Compound; Space group; System; Functional; Remark; Result; observed
trirutile NiTa2O6; -; spins ferromagnetic; revTPSS; doubtful: it includes the strain energy of another functional's geometry; formation energy -2.29 eV/atom; -
Fe2PdPt3Ni2; No. 65; -; DFT-r2SCAN; -; "density of states within about 0.2 eV of the Fermi level 0.597 states/eV per atom; spin polarisation near the Fermi level -57.05 %; largest spin moment on one atom 3.412 μB"; -
SnSiO4; P2; -; HSEsol; -; calculated smallest direct gap 4.360 eV; -
Fe2TiO5; No. 36; -; DFT-PBE; -; "lattice constant a 3.738 Å; lattice constant b 10.01 Å; lattice constant c 9.992 Å; density 4.258 g/cm³; mean distance to the nearest neighbour 1.928 Å; shortest distance from Ti to its first shell of neighbours 1.890 Å"; Fe2TiO5 (pseudobrookite, Cmcm): density = 4.36 g/cm³